Task: estimate the r2SCAN+rVV10 result for the etch step (*Ge)2(*GeF)GeF + Cl(g) → (*Ge)2GeClF + *GeF• (Cl• breaking the Ge-Ge dimer bond) on Ge(100)-(2×1) passivated with one F per dimer atom (two per dimer) (cell area 1.28 nm²) (remark: without the halogen atom's spin-orbit coupling).
Answer: zero-point correction to the reaction energy (from the separated reactants to the product) 0.02 eV

Q: What does r2SCAN+rVV10 give for the reaction O-H* + Ti(NEtMe)4 → O-Ti(NEtMe)3* + HNEtMe (first ligand exchange) on anatase TiO2(001) surface hydroxylated with 4.7 singly coordinated (terminal) OH per nm² (surface supercell of 1.28 nm²)?
A: The zero-point correction to the reaction energy (from the separated reactants to the separated products) is 0.06 eV.

Task: estimate the r2SCAN+rVV10 result for the etch step F2(g) → 2 F (near the surface, with no covalent bond to it), with none of the surface's bonds parted, where those two aren't free atoms, but lie 2.0 Å apart as the molecule's anion (the first reaction of F2 near the C-C back bond of (*C)2(*CH)CH) on dimerized diamond(100)-(2×1) surface with a full monolayer of H, one per dimer atom (cell area 1.01 nm²) (remark: the gas has taken charge in one state, which semilocal DFT tends to put too low).
Answer: zero-point correction to the reaction energy (from the separated reactants to the product) -0.02 eV

Task: estimate the r2SCAN+rVV10 result for the reaction Ca-O + NH3 → Ca-NH2 + H-O of one molecule with one Ca-O bond in amorphous-phase CaMgSi2O6 (one 2.44 Å bond picked as representative, attacked Ca with 5 O and leaving O with 1 Si + 1 Mg + 2 Ca at 90°/95°/123° to the bond) (remark: a learned potential made the glass; other bonds change too).
Answer: zero-point correction to the reaction energy (from the free gas and the empty glass) 0.03 eV

Task: estimate the r2SCAN+rVV10 result for the reaction BCl* → B* + Cl* (decomposition of an adsorbed fragment; the group's Cl moves to a surface Ge atom that is two bonds from its site) bridging the two atoms of one dimer (Ge and Ge) on Ge-terminated Si(001)-2×1, otherwise clean (simulation cell of area 2.36 nm²) (remark: a state with two lone dangling bonds may have a lower, spin-polarized form; the reference surface isn't in its lowest form).
Answer: zero-point correction to the reaction energy -0.01 eV

Task: estimate the r2SCAN+rVV10 result for the reaction SnH2* → Sn* + H2(g) (elimination from an adsorbed fragment; the group's H leaves with one of its own H atoms) bridging the two atoms of one dimer (Si and Si) on Si(001)-(2×1) with no spectator adsorbates around the reaction site (surface supercell of 2.36 nm²).
Answer: zero-point correction to the reaction energy (to the separated products) -0.08 eV

Q: What does r2SCAN+rVV10 give for the etch step (*N)SiF3 + ClF3(g) → *N(ClF2) + SiF4(g) (ClF3 breaking the last Si-N back bond; once the site has reacted with 2 HF) on NH2/NH-terminated β-Si3N4(0001) (6.0 and 6.0 nm⁻², respectively) (cell area 1.50 nm²)?
A: The zero-point correction to the reaction energy (from the separated reactants to the separated products) is -0.01 eV.

Q: What does r2SCAN+rVV10 give for the reaction MoCl4* → MoCl3* + Cl* (further dissociation; following MoCl5 → MoCl4* + Cl*; the grafted Mo is bonded to four Ta of the surface) on bare Ta(110) (1.23 nm² cell) (remark: other bonds change too; the starting surface has a lower form)?
A: The zero-point correction to the reaction energy is 0.00 eV.

Task: estimate the r2SCAN+rVV10 result for the reaction Zr-O + H2 → Zr-H + H-O of one molecule with one Zr-O bond in amorphous-phase Zr2Al2O7 (at one 2.12 Å bond chosen for a low-lying TS, where the attacked Zr has 6 O neighbors and the leaving O has 2 Al and 1 Zr, at 108° and 130° to the bond) (remark: a learned potential made the glass; other bonds change too; the attacked bond doesn't fully break).
Answer: zero-point correction to the reaction energy (from the free gas and the empty glass) 0.21 eV

Task: estimate the r2SCAN+rVV10 result for the etch step *NH + HF(g) → F (held as an anion, near the surface but with no covalent bond to it) + *NH-H (HF splitting its H-F bond) on NH2/H-terminated GaN(10-10) (one NH2 per surface Ga, one H per surface N) (in-plane cell area of 0.99 nm²) (remark: other bonds change too).
Answer: zero-point correction to the reaction energy (from the separated reactants to the product) 0.09 eV

Q: What does r2SCAN+rVV10 give for the reaction La-O + HBr → La-Br + H-O of one molecule with one La-O bond in amorphous-phase La2Si2O7 (at a representative 2.52 Å La–O bond, with the attacked La coordinated by 8 O, and the leaving O by 1 Si and 3 La at 96°, 113° and 125° to that bond) (remark: a learned potential made the glass; other bonds change too; the molecule falls apart with no barrier; the attacked bond doesn't fully break)?
A: The zero-point correction to the reaction energy (from the free gas and the empty glass) is 0.18 eV.

Task: estimate the r2SCAN+rVV10 result for the reaction La-O + HBr → La-Br + H-O of one molecule with one La-O bond in amorphous-phase LaAlO3 (at one 2.45 Å bond chosen for a low-lying TS, where the attacked La has 7 O neighbors and the leaving O has 1 Al and 2 La, at 96° and 122° to the bond) (remark: a learned potential made the glass; other bonds change too; the molecule falls apart with no barrier; the attacked bond doesn't fully break; includes a lasting rearrangement of the glass).
Answer: zero-point correction to the reaction energy (from the free gas and the empty glass) 0.16 eV